{"formula": "Q³ α-cristobalite SiO2(101) surface (4.9 SiOH nm⁻²)", "case": "band of the Si-O stretch of OH bonded to Hf and Si (mixed with the torsion of OH bonded to Si; 2 modes per cell) at the reacting site before the step Hf-O-H* + HfCl4 → Hf-O-HfCl3* + HCl (earlier: HfCl4 binds at O-H and loses Cl as HCl, then H2O replaces the grafted group's Cl with OH, releasing HCl (three times)), simulation cell of 1.6 nm²", "xc": "r²SCAN+rVV10", "remark": "such values missed their lab check in r2SCAN+rVV10", "intensity-weighted mean harmonic frequency [cm^-1]": 843, "vibrational wavenumber in the harmonic approximation with hydrogen exchanged for deuterium [cm^-1]": 779}
{"formula": "Si(001)-(2×1):H surface (termination intact outside the sites involved)", "case": "band of the antisymmetric deformation of SiH3 bonded to Si (2 modes per cell) at the reacting site after the step SiH3Cl(g) → SiH3* + Cl* (at the two atoms of one dimer (bare Si and bare Si)), simulation cell of 2.4 nm²", "xc": "r²SCAN+rVV10", "remark": "the product may have lower forms", "intensity-weighted mean harmonic frequency [cm^-1]": 936, "vibrational wavenumber in the harmonic approximation with hydrogen exchanged for deuterium [cm^-1]": 670}
{"formula": "bare monoclinic HfO2(-111)", "case": "band of the antisymmetric Si-Cl stretch of Cl bonded to Si (one mode per cell) at the reacting site after the step SiCl4 → SiCl3* + Cl*, 1.3 nm² cell", "xc": "PBEsol", "remark": "such values missed their lab check in r2SCAN+rVV10; the product may have lower forms", "harmonic frequency [cm^-1]": 609}
{"formula": "a-InGaZnO4 surface at a coverage of 6.9 OH/nm²", "case": "band of the O-H stretch of OH bonded to Ga (the lower in wavenumber of 2 such; one mode per cell) at the reacting site after the step O-GaMe2* + H2O → O-GaMe(OH)* + CH4 (earlier: GaMe3 binds at O-H and loses Me as CH4), simulation cell of 1.2 nm²", "xc": "rev-vdW-DF2", "remark": "such values missed their lab check in r2SCAN+rVV10; one small patch, and a learned potential made the glass; the product may have lower forms", "harmonic frequency [cm^-1]": 3590}